Q: What does r2SCAN give for Cs5NiBi3 (space group Cmcm) (no spin)?
A: The volume is 48.5 Å³ per atom.

Task: estimate the r2SCAN result for ZnGeO$_{2}$ (space group Pc).
Answer: volume 14.5 Å³ per atom

Task: estimate the r2SCAN result for Ca2RhSi (space group Pmc21).
Answer: volume 23.0 Å³ per atom

Q: What does r2SCAN+rVV10 give for CrHfO5 (space group P4/n)?
A: The volume is 13.2 Å³ per atom.

Q: What does r2SCAN+rVV10 give for Mo$_{2}$Sb$_{3}$P$_{2}$ (space group P-1)?
A: The volume is 21.5 Å³ per atom.

Task: estimate the r2SCAN+U result for CaMnO(SeO3) (space group P-1).
Answer: volume 14.7 Å³ per atom

Q: What does r2SCAN give for TiFe$_{2}$B$_{4}$ (space group Immm)?
A: The volume is 8.3 Å³ per atom.

Task: estimate the r2SCAN+U result for CuMnTeO$_{6}$ (space group Pna2$_{1}$).
Answer: volume 10.4 Å³ per atom

Task: estimate the r2SCAN result for MnFe2IrB2 (space group I41md).
Answer: volume 10.1 Å³ per atom

Task: estimate the r2SCAN result for Al$_{7}$O$_{2}$F$_{17}$ (space group C2/c).
Answer: volume 11.2 Å³ per atom

Q: What does r2SCAN give for Heusler Co$_{2}$VSi?
A: The volume is 11.1 Å³ per atom.

Task: estimate the r2SCAN+U result for Co$_{4}$MnO$_{5}$ (space group Imm2).
Answer: volume 12.1 Å³ per atom